{"formula": "gallium(III) nitride", "case": "manganese-carbon pair (Mn(Ga)–C(Ga))", "xc": "hybrid DFT (HSE06)", "binding energy for (C(Ga)-Mn(Ga))³⁺ from C(Ga)⁺ + Mn(Ga)²⁺ (positive if bound) [eV]": 0.25, "binding energy for (C(Ga)-Mn(Ga))²⁺ from C(Ga)⁺ + Mn(Ga)⁺ (positive if bound) [eV]": 0.22, "binding energy for (C(Ga)-Mn(Ga))⁺ from C(Ga)⁺ + Mn(Ga)⁰ (positive if bound) [eV]": 0.38, "binding energy for (C(Ga)-Mn(Ga))⁰ from C(Ga)⁺ + Mn(Ga)⁻ (positive if bound) [eV]": 0.81}
{"formula": "Ba2LaTaO6", "sg": "C2/m", "case": "Cr on Ta's site", "xc": "hybrid DFT (HSE06)", "(+/0) defect level above the top of the valence band [eV]": 0.77, "(+/0) defect level below the bottom of the conduction band [eV]": 4.32, "(0/-) defect level above the top of the valence band [eV]": 1.48, "(0/-) defect level below the bottom of the conduction band [eV]": 3.62, "(-/2-) defect level above the top of the valence band [eV]": 2.30, "(-/2-) defect level below the bottom of the conduction band [eV]": 2.79}
{"formula": "Zn2SnSiAs4", "sg": "I-4", "case": "(110) surface, ending in ZnSnAs2 over As, from the bulk band edges", "xc": "DFT (r2SCAN)", "conduction band minimum below the vacuum level [eV]": 4.1}
{"formula": "chalcopyrite zinc silicon diphosphide", "case": "thulium replacing zinc (Tm(Zn)), in the growth regime where the defect forms most readily", "xc": "r2SCAN with HSE06 band edges", "defect formation energy with E_F halfway between the VBM and CBM [eV]": 2.07}
{"formula": "K8At5Br3", "sg": "R-3m", "case": "interstitial Br", "xc": "r2SCAN+rVV10 with HSE06 band edges", "number of unpaired spins in charge state +1": 0.00, "number of unpaired spins in charge state 0": 1, "number of unpaired spins in charge state -1": 0.00}
{"formula": "Ag2MgSiSe3S", "sg": "No. 8", "case": "nickel replacing magnesium (Ni(Mg)), in the growth regime where the defect forms most readily", "xc": "r2SCAN with HSE06 band edges", "defect formation energy with E_F halfway between the VBM and CBM [eV]": 0.40}
{"formula": "Cu2TiSe3", "sg": "No. 12", "case": "titanium antisite on the copper site (Ti(Cu)), Wyckoff position 4i (0.04, 0, 0.16), at the chemical potential limit that most favours the defect", "xc": "r2SCAN with HSE06 band edges", "remark": "further charges may be stable", "defect formation energy at the valence band maximum (q = +3) [eV]": 0.26, "defect formation energy at the valence band maximum (q = +2) [eV]": 0.39, "defect formation energy at the valence band maximum (q = +1) [eV]": 0.62, "defect formation energy at the valence band maximum (q = 0) [eV]": 1.41}
{"formula": "Ti0.75V0.25Al3", "sg": "No. 139", "case": "random solid solution", "xc": "DFT (r2SCAN)", "mixing energy per atom (ΔE_mix) [meV/atom]": 4.0, "regular solution parameter Ω [eV per shared site]": 0.086, "D_calc [g/cm³]": 3.51, "excess volume relative to Vegard's law [%]": 0.0}
{"formula": "wurtzite beryllia", "sg": "No. 186", "case": "bromine diffusing interstitially, 1+ charge state", "xc": "hybrid DFT (HSE06)", "ΔE_m for migration in the (0 0 1) plane [eV]": 2.30}
{"formula": "Ca4GaNbO8", "sg": "P21/c", "case": "(001) surface, ending in O over O and CaO, from the bulk band edges", "xc": "hybrid DFT (HSE06)", "conduction band minimum below the vacuum level [eV]": 1.5}
{"formula": "La4Zr3O12", "sg": "No. 1", "case": "missing zirconium atom (v(Zr)), Wyck. 1a, frac. coords. 0.84 0.7 0.46, most defect-favoring growth limit", "xc": "r2SCAN with HSE06 band edges", "defect formation energy with E_F halfway between the VBM and CBM [eV]": 1.22}
{"formula": "CaBi6V4O20", "sg": "No. 2", "case": "silicon replacing vanadium (Si(V)), Wyckoff position 2i (0.34, 0.38, 0.25)", "xc": "r2SCAN with HSE06 band edges", "remark": "further charges may be stable", "ZPL energy for electron capture by the 0 charge state [eV]": 3.42, "d_FC (electron capture, initial charge state 0) [eV]": 1.13, "mean energy of the phonons coupled to electron capture by a center of charge 0 [meV]": 55, "Huang–Rhys factor S (lower bound, electron capture, q = 0)": 20.7, "classical NMP barrier (e⁻ capture, initial charge state 0) [eV]": 1.16, "peak emission energy E_em for electron capture at charge 0 (if radiative) [eV]": 2.29}